DFT results

Within ωB97M-V/SMD//B3LYP-D4, the intermediate in the aqueous oxidation of the Si-Si bond of SiH(OH)-SiH2 in the ring SiH(OH)(SiH2)4 (a cluster model of amorphous silicon) by peracetic acid (3 further explicit waters, etchant at 1 mol/L, multistep oxidation; at this point: adduct) is found to have a Si-Si Wiberg bond order (bond to the leaving group) of 0.93, an intrinsic atomic orbital charge on the central Si of 0.78 e and an intrinsic atomic orbital charge on the leaving Si of 0.16 e.